crystal	space group	case	theory	remark	result
4H-SiC	P63mc	B on Si's site next to F on C's site, 4H polytype, charge +2, Cs symmetry, local vibrational mode: the highest of 2, mostly of atoms other than the defect's B and F, in a phonon gap	r2SCAN	its lab check passed, but had no case like this	vibrational frequency in the harmonic approximation 699 cm⁻¹; harmonic vibrational frequency with the defect's ¹¹B replaced by ¹⁰B 700 cm⁻¹
the gas-phase reaction HCHO → CO + H2	-	-	RPBE//PBE0-D3(BJ)	not checked against measurements	molar enthalpy of reaction at 298 K 10.5 kJ mol⁻¹
half-Heusler PtMgSb	-	r2SCAN structure	PBEsol + Boltzmann transport with a constant mean free path	the same calculation in r2SCAN missed its lab check	ordinary low-field Hall coefficient R_H at 295 K (negative for electrons) 2.28 ×10⁻¹⁰ m³/C
H₃O⁺-mediated hydrolysis of the Si–O bond of the SiO_xN_y model cluster SiF₃-OSi(NH₂)₃ in water	-	3 further explicit waters, etchant at 1 mol/L, associative path	r2SCAN-D4/SMD//B3LYP-D4	this method missed its lab check	Gibbs free energy of the reactant complex relative to the separated reactants at 25 °C -7.1 kJ mol⁻¹; Gibbs free energy of the first intermediate (adduct) relative to the separated reactants at 25 °C -16.5 kJ mol⁻¹; free energy of intermediate 2 (an adduct) with respect to the isolated reactants at 25 °C -31.2 kJ mol⁻¹; ΔG‡ for H transfer via TS3 measured from the separated reactants at 25 °C -6.5 kJ mol⁻¹; Int3 adduct free energy vs. free reactants (25 °C) -4.1 kJ mol⁻¹; free energy of the Si–O bond-breaking transition state TS4 relative to the isolated reactants at 25 °C 0.7 kJ mol⁻¹
freestanding (110)-oriented HfO₂ thin film 8 cation layers thick, cut from the ferroelectric orthorhombic Pca2_1 phase	-	polar axis c, with 3 × (O replaced by NH) on each face per 36 Å² cell	one-shot HSE06 on r2SCAN+rVV10 orbitals and geometries	not checked against measurements; sensitive to the arrangement of H	change in ionization potential relative to the bare film (from the bulk VBM, averaged over both surfaces) -0.08 eV
Ru	#194	Si replacing Ru at the peak of the γ-surface path for a 1/3[11̄00] displacement on (0001)	PBEsol on r2SCAN geometries	not checked against measurements; the reference site may not be converged	ΔE_seg (site adjacent to the fault plane, nearest position, negative = segregation favored) -0.512 eV
reaction Rh(EtCp)(cod)(g) + 9/4 (CH3)3CNH2(g) → Rh(s) + 87/8 C2H4(g) + 9/4 HCN(g)	-	cod: 1,5-cyclooctadiene	ωB97M(2) with measured sublimation enthalpies	the same calculation in ωB97M-V missed its lab check	ΔH_rxn(298 K) 11.09 eV
bare W(110)	-	reaction [C5H13O2Si]* + Mo(CO)6 → [C5H13O2Si]Mo(CO)5* + CO at a full inhibitor layer of trimethoxy(propyl)silane (bound by Si(nPr)(OMe)3 → SiC5H13O2* + CH2O* + ½ H2; 2.0 per nm²), 1.48 nm² cell	r2SCAN+rVV10	not checked against measurements; an unconfirmed saddle	ΔE‡ relative to the separated reactants 1.09 eV; E_TS − E_IS, with the adsorbed state as initial state (IS) 1.72 eV
CH₃O* ⟶ HCHO* + H* dissociation on the mixed Ru/Si-terminated (110) facet of RuSi (CsCl type)	-	-	harmonic transition-state theory on rev-vdW-DF2	this method missed its lab check on barriers	decadic logarithm of the forward rate coefficient in s⁻¹ at 200 °C 2.2; decadic logarithm of the forward rate coefficient in s⁻¹ at 300 °C 3.9; decadic logarithm of the forward rate coefficient in s⁻¹ at 400 °C 5.1; log10 of the reverse rate constant in s⁻¹ at 300 °C, per site at unit coverages 8.3
H-terminated Si(001)-(2×1) under −1.5% in-plane strain	-	reaction Ge2H6(g) + H* → GeH3* + GeH4(g) (exchange with a surface group; the molecule's Ge atom gives one of its own H atoms to the leaving group, and takes the surface's) at a surface Si atom, 2.29 nm² cell	transition-state theory on r2SCAN+rVV10	not checked against measurements	log10 of the rate constant in s⁻¹ from the adsorbed state at 800 °C 5.4
elementary step SiHN(C(CH₃)(NCH₃))(CH₃)* → SiH* + Me-amd* on the silicon-terminated (111) surface of NiSi₂	-	Me-amd: N,N'-dimethylacetamidinate	rev-vdW-DF2	not checked against measurements	ΔE_rxn (species adsorbed separately) 0.01 eV
gas-phase reaction Si(CH3)3(NHSi(CH3)3) + SiH(OSiH3)3 → SiH(CH3)3 + Si(CH3)3(NHSi(OSiH3)3)	-	second reactant: a molecular model of a hydride; surface modeled: silica	ωB97M-V//ωB97X-D3(BJ)	not checked against measurements	enthalpic barrier at 298 K from infinitely separated reactants along the singlet reaction path 122.7 kJ mol⁻¹
neutral Rh atom interacting with a neutral Cs atom in vacuum	-	lowest electronic state found, classical scattering by the repulsive part of the potential, by centre-of-mass energy	scalar-relativistic CCSD(T)	not checked against measurements	σ_MT(E = 100 eV) 5.28 Å²
RuAl	Pm-3m	in shear on (123) along [-1-11], other stresses relaxed	r2SCAN	not checked against measurements; in r2SCAN an instability sets in before the peak	engineering shear strain γ at the ideal shear strength 24.5 %
bond cleavage in SiICH₃* to yield CH₃* and SiI* on the Si-terminated TiSi(210) slab (bulk cell with b < c < a)	-	-	rev-vdW-DF2	not checked against measurements	ΔE_rxn (species adsorbed separately) 0.60 eV
gas-phase reaction Hdmap → CH3N(CH3)CH2CHCH2 + H2O	-	Hdmap: 1-dimethylamino-2-propanol	PBE0-D3(BJ)	not checked against measurements	molar enthalpy of reaction at 298 K 76.7 kJ mol⁻¹; ΔS_rxn (298 K, 1 bar) 162 J/(mol K)
tetragonal (P42/nmc) ZrO2	-	clamped to the polar phase's (011) plane at -3% biaxial strain, in its own lowest orientation	LDA	not checked against measurements	theoretical band gap 3.9 eV
α-cristobalite SiO₂(101) surface with 2.4 OSi(CH3)3 and 2.4 OH groups per nm²	-	Cl atom (bonded to Ta; Cl-Ta 2.32 Å; one of 4 alike) of intact adsorbed TaCl5, coverage 0.61 per nm²	r2SCAN on r2SCAN+rVV10 geometries	one of several forms of this termination	net Bader charge of the chlorine atom in the ground state -0.51 e; Bader charge of Cl with the core hole (hole charge included) 0.09 e; screening electrons gained by the adsorbate with the core hole (Bader count, which overstates charge transfer) 0.12; peak-to-peak variation of the initial-state chlorine 2p3/2 shift among like atoms 0.19 eV
gas-phase dissociative ionization e⁻ + P(OMe) → P⁺ + OCH3 + 2 e⁻	-	-	B2GP-PLYP-D3(BJ)//ωB97X-D3(BJ)	not checked against measurements	E_th (thermochemical, 0 K) 13.62 eV
PtScGe	#62	r2SCAN structure, axes b < a < c	LAK	-	Sharvin conductance per unit area through the (001) plane 0.290 ×10¹⁵ S/m²; Sharvin conductance per unit area through the (100) plane 0.380 ×10¹⁵ S/m²; Sharvin conductance per unit area through the (010) plane 0.564 ×10¹⁵ S/m²; Sharvin conductance per unit area through the (110) plane 0.506 ×10¹⁵ S/m²; Sharvin conductance per unit area through the (101) plane 0.352 ×10¹⁵ S/m²; Sharvin conductance per unit area through the (011) plane 0.519 ×10¹⁵ S/m²
gas-phase dissociative electron attachment e⁻ + SiCpH → SiH + Cp⁻	-	-	ωB97M-V//ωB97X-D3(BJ)	not checked against measurements	E_th (thermochemical, 0 K) 1.35 eV
gas-phase reaction Ti(C5Me5)(OMe)3 + H2 → Ti(C5Me5)H(OMe)2 + MeOH	-	-	transition-state theory on CCSD(T)//PBE0-D3(BJ)	not checked against measurements	log10 of the pseudo-first-order rate coefficient (s⁻¹) at 200 °C under 100 Pa of the co-reactant -11.2; log10 of the pseudo-first-order rate coefficient (s⁻¹) at 300 °C under 100 Pa of the co-reactant -8.7; log10 of the pseudo-first-order rate coefficient (s⁻¹) at 400 °C under 100 Pa of the co-reactant -6.8
Sc₄NCl₆	#55	r2SCAN structure, axes c < a < b	HSE06	-	average Fermi velocity 3.94 ×10⁵ m/s
a-InGaZnO (In:Ga:Zn = 3:1:2)	-	nearest metal to an H on metal at interstitial H (charge -1)	HSE06 on r2SCAN geometries	such values missed their lab check, which had only other elements; a learned potential made the glass; some sites include a lasting rearrangement of the glass; most sites probably have a lower form	mean abs(C_Q) of ¹¹⁵In over 8 sites where the atom is In 373 MHz; smallest absolute ¹¹⁵In quadrupole coupling constant C_Q among 8 sites where the atom is In 211 MHz; maximum magnitude of the ¹¹⁵In quadrupolar coupling constant C_Q over 8 In sites 606 MHz; site-to-site variation in the absolute ¹¹⁵In quadrupole coupling constant C_Q (1σ, 8 indium sites) 137 MHz; size of the quadrupole coupling C_Q of ¹¹⁵In (mean over the 3 sites where it's bonded to 4 O and 1 H) 363 MHz; size of the quadrupole coupling C_Q of ¹¹⁵In (mean over the 5 sites where it's bonded to 5 O and 1 H) 379 MHz